DFT results

crystal  case  functional  remark  result
Pt(111) (clean surface)  ordered monolayer of the sulfonic acid C18H38O3S (R-SO3H → RSO3* + ½ H2, R = octadecyl), 5 molecules per nm², 1 per cell  rev-vdW-DF2  not checked against measurements; includes a rearrangement of the surface  reaction energy per molecule relative to the uncoated surface and gas-phase molecules (negative = favorable) -1.78 eV; ΔE_rxn per unit area (vs uncoated surface + gas, negative if exothermic) -8.9 eV/nm²
Al(111) (clean surface)  ordered monolayer of the phosphonic acid C6H2F5O3P (R-PO(OH)2 → RPO3H* + ½ H2, R = pentafluorophenyl), 4.15 molecules per nm², 2 per cell  BEEF-vdW on rev-vdW-DF2 geometries  not checked against measurements; a thicker slab binds a little more weakly  reaction energy per molecule relative to the uncoated surface and gas-phase molecules (negative = favorable) -2.46 eV
Re(0001) (clean surface)  ordered monolayer of the amine C4H11N (R-NH2 → RNH2*, R = butyl), 3.81 molecules per nm², 1 per cell  rev-vdW-DF2  not checked against measurements  reaction energy per molecule relative to the uncoated surface and gas-phase molecules (negative = favorable) -1.34 eV; ΔE_rxn per unit area (vs uncoated surface + gas, negative if exothermic) -5.1 eV/nm²; substrate workfunction (WF) before SAM deposition 5.29 eV
bare rutile TiO2(110)  ordered monolayer of the carboxylic acid C13H26O2 (R-COOH → RCOO* + H*, R = dodecyl, H* on a surface anion), 3.49 molecules per nm², 2 per cell  rev-vdW-DF2  not checked against measurements; sensitive to the slab's thickness  reaction energy per molecule relative to the uncoated surface and gas-phase molecules (negative = favorable) -2.52 eV; ΔE_rxn per unit area (vs uncoated surface + gas, negative if exothermic) -8.8 eV/nm²
clean h-La2O3(0001) surface  ordered monolayer of the amine C4H11N (R-NH2 → RNH2*, R = butyl), 3.74 molecules per nm², 2 per cell  optB88-vdW on rev-vdW-DF2 geometries  not checked against measurements  reaction energy per molecule relative to the uncoated surface and gas-phase molecules (negative = favorable) -1.18 eV
4H-SiC(0001) with one OH on every top-layer Si atom  ordered monolayer of the silanetriol C11H27NO3Si (O-H* + R-Si(OH)3 → O-Si(OH)2R* + H2O, R = 11-aminoundecyl), 4.07 molecules per nm², 1 per cell  r2SCAN+rVV10 on rev-vdW-DF2 geometries  not checked against measurements; on the hexagonally stacked one of this polytype's two terraces; the silanes aren't cross-linked  reaction energy per molecule relative to the uncoated surface and gas-phase molecules (negative = favorable) -1.42 eV
Cu(110) (clean surface)  ordered monolayer of the phosphonic acid C18H39O3P (R-PO(OH)2 → RPO3H* + ½ H2, R = octadecyl), 3.72 molecules per nm², 1 per cell  optB88-vdW on rev-vdW-DF2 geometries  not checked against measurements; a thicker slab binds a little more weakly  reaction energy per molecule relative to the uncoated surface and gas-phase molecules (negative = favorable) -4.04 eV
clean wurtzite ZnO(10-10) slab  ordered monolayer of the phosphonic acid C11H26NO3P (R-PO(OH)2 → RPO3H* + H*, R = 11-aminoundecyl, H* on a surface anion), 2.39 molecules per nm², 2 per cell  r2SCAN+rVV10 on rev-vdW-DF2 geometries  not checked against measurements; protons moved, so the layer isn't quite the equation's product  reaction energy per molecule relative to the uncoated surface and gas-phase molecules (negative = favorable) -4.35 eV
W(110) (clean surface)  ordered monolayer of the sulfonic acid C18H38O3S (R-SO3H → RSO3* + ½ H2, R = octadecyl), 3.54 molecules per nm², 1 per cell  rev-vdW-DF2  not checked against measurements  reaction energy per molecule relative to the uncoated surface and gas-phase molecules (negative = favorable) -3.83 eV; ΔE_rxn per unit area (vs uncoated surface + gas, negative if exothermic) -13.6 eV/nm²; substrate workfunction (WF) before SAM deposition 5.07 eV
Ir(111) (clean surface)  ordered monolayer of the thiol C10H5F17S (R-SH → RS* + ½ H2, R = 1H,1H,2H,2H-perfluorodecyl), 2.24 molecules per nm², 1 per cell  rev-vdW-DF2  not checked against measurements; a thicker slab probably binds a little more strongly  reaction energy per molecule relative to the uncoated surface and gas-phase molecules (negative = favorable) -2.41 eV; ΔE_rxn per unit area (vs uncoated surface + gas, negative if exothermic) -5.4 eV/nm²
bare Ni(111)  ordered monolayer of the carboxylic acid C12H24O2 (R-COOH → RCOO* + ½ H2, R = undecyl), 5.5 molecules per nm², 2 per cell  r2SCAN+rVV10 on rev-vdW-DF2 geometries  not checked against measurements  reaction energy per molecule relative to the uncoated surface and gas-phase molecules (negative = favorable) -2.02 eV; substrate workfunction (WF) before SAM deposition 5.02 eV
clean (110) facet of RuAl  ordered monolayer of the sulfonic acid C10H5F17O3S (R-SO3H → RSO3* + ½ H2, R = 1H,1H,2H,2H-perfluorodecyl), 3.19 molecules per nm², 2 per cell  r2SCAN+rVV10 on rev-vdW-DF2 geometries  not checked against measurements; r2SCAN+rVV10's magnetism here may be an artefact  reaction energy per molecule relative to the uncoated surface and gas-phase molecules (negative = favorable) -2.63 eV; substrate workfunction (WF) before SAM deposition 4.82 eV
clean (10-10) facet of GaN  ordered monolayer of the carboxylic acid C7HF5O2 (R-COOH → RCOO* + H*, R = pentafluorophenyl, H* on a surface anion), 4.06 molecules per nm², 2 per cell  r2SCAN+rVV10 on rev-vdW-DF2 geometries  not checked against measurements  reaction energy per molecule relative to the uncoated surface and gas-phase molecules (negative = favorable) -3.91 eV
bare rutile GeO2(110)  ordered monolayer of the amine C4H11N (R-NH2 → RNH2*, R = butyl), 3.74 molecules per nm², 2 per cell  optB88-vdW on rev-vdW-DF2 geometries  not checked against measurements; sensitive to the slab's thickness  reaction energy per molecule relative to the uncoated surface and gas-phase molecules (negative = favorable) -1.98 eV
Au(111) (clean surface)  ordered monolayer of the amine C10H6F17N (R-NH2 → RNH2*, R = 1H,1H,2H,2H-perfluorodecyl), 3.43 molecules per nm², 1 per cell  optB88-vdW on rev-vdW-DF2 geometries  not checked against measurements; without the herringbone reconstruction  reaction energy per molecule relative to the uncoated surface and gas-phase molecules (negative = favorable) -1.82 eV
bare θ-TaN(0001), ending in Ta  ordered monolayer of the phosphonic acid C18H39O3P (R-PO(OH)2 → RPO3H* + ½ H2, R = octadecyl), 4.48 molecules per nm², 1 per cell  r2SCAN+rVV10 on rev-vdW-DF2 geometries  not checked against measurements; the uncoated surface has a lower, rebuilt form  reaction energy per molecule relative to the uncoated surface and gas-phase molecules (negative = favorable) -4.76 eV